crystal	space group	system	method	remark	⁹¹Zr isotropic hyperfine coupling constant [MHz]
monoclinic O2Zr	P21/c	pair made of a silicon dopant on a zirconium site and a carbon dopant on an oxygen site (Si_Zr–C_O), charge -1, spin 1/2, on the O site with 4 Zr at a mean 2.21 Å, about C1 symmetry, nucleus: Zr with 6 O at 2.03 to 2.35 Å and 1 C at 2.35 Å, 2.35 Å from the atom with the most spin	HSE06 hybrid DFT	this charge is never the stable one; the isotropic part is numerically unsure by about 3 MHz; the isotropic part lacks core polarization	-10.3
HfO4Zr	Pc	pair made of interstitial hydrogen and an aluminum dopant on a hafnium site (H_i–Al_Hf), polar orthorhombic phase, Hf and Zr in alternate (001) planes, charge +1, spin 1/2, about C1 symmetry, nucleus: Zr with 7 O at 2.04 to 2.29 Å, 2.28 Å from the atom with the most spin	DD-PBE0 on HSE06 geometries	a lower, rearranged state exists; the isotropic part is numerically unsure by about 3 MHz; the isotropic part lacks core polarization	8.43
wurtzite AlN	-	pair made of a zirconium dopant on an aluminum site and a zirconium dopant on an aluminum site (Zr_Al–Zr_Al), charge -1, spin 1/2, about Cs symmetry, nucleus: Zr with 5 N at 2.11 to 2.62 Å, part of the defect and with the most spin	r2SCAN on HSE06 geometries	hardly checked against measurements for such a metal; much of the isotropic part may be the PAW potential's error; the isotropic part is numerically unsure by about 3 MHz; the orbital term is left out, and may be large; the isotropic part lacks core polarization; in a test radical the isotropic part was over 25% off the all-electron value	-3.53